Computed values

The (110) surface plane of CrB-type NiZr (6.3-Å-thick slab) was studied in PW91, where its surface formation energy equals 2.15 J m-2. The (110) surface of LuAuSn (space group F-43m) (7.0 Å film) was studied in PET-MAD-S 1.6 (machine-learned potential), where its surface formation energy equals 1.36 J m-2. The (110) surface of rock-salt SrS (space group Fm-3m) (12.8 Å film) was studied in RPBE (remark: doubtful: it includes the strain energy of another functional's geometry), where its surface formation energy equals 0.72 J m-2. The (11-20) surface plane of barium magnesium phosphide (BaMg2P2) (space group P-3m1) (6.6-Å-thick slab) was studied in PET-OMAD-S (machine-learned potential), where its surface formation energy equals 0.80 J m-2. Within DFT-LDA, the (100) surface plane of HfGeO4 (space group Cmmm) (9.8-Å-thick slab) (remark: doubtful: it includes the strain energy of another functional's geometry) is found to have a surface formation energy of 1.27 J m-2. Within PET-OMAD-S+D3(BJ) (machine-learned potential), the (11-20) surface plane of calcium cadmium phosphide (CaCd2P2) (space group P-3m1) (4.3-Å-thick slab) is found to have a surface formation energy of 1.13 J m-2. Within PBE+D3(BJ), the (100) surface of K5Sr2As3 (space group I4/mmm) (10.8 Å film) is found to have a surface formation energy of 0.56 J m-2. The (11-20) surface plane of scandium thallium sulfide (ScTlS2) (space group P6_3/mmc) (5.7-Å-thick slab) was studied in PET-OMAD-S (machine-learned potential), where its surface formation energy equals 0.68 J m-2. Within DFT (PBE), the (100) surface plane of hafnium niobium nitride (HfNb3N4) (space group Imm2) (6.0-Å-thick slab) is found to have a surface formation energy of 2.39 J m-2. The (010) surface plane of ordered Sn0.5Si0.5O2 (space group Cmmm) (6.5-Å-thick slab) was studied in rigid-ion Morse (force field), where its surface formation energy equals 1.79 J m-2. The (100) surface plane of Ru4Cu3Al3 intermetallic (space group C2/m) (14.5-Å-thick slab) was studied in DFT (PBEsol), where its surface formation energy equals 1.55 J m-2. The (11-20) surface plane of Sc2Y intermetallic (space group R-3m) (8.4-Å-thick slab) was studied in DFT (PBEsol), where its surface formation energy equals 1.26 J m-2. Within revPBE+D3(BJ), the (11-20) surface plane of LuLaCO (space group R3m) (7.1-Å-thick slab) (remark: doubtful: it includes the strain energy of another functional's geometry) is found to have a surface formation energy of 1.79 J m-2. The (11-20) surface of ScZnAlO4 (space group R3m) (4.8 Å film) was studied in SevenNet-l3i5 (machine-learned potential), where its surface formation energy equals 1.26 J m-2. Within r2SCAN meta-GGA, the (11-20) surface plane of Ca2PI (space group R-3m) (17.2-Å-thick slab) is found to have a surface formation energy of 0.78 J m-2. Within DFT (PBE), the (001) surface of KO4Cl (space group Pnma) (3.6 Å film) (remark: doubtful: it includes the strain energy of another functional's geometry) is found to have a surface formation energy of 0.15 J m-2.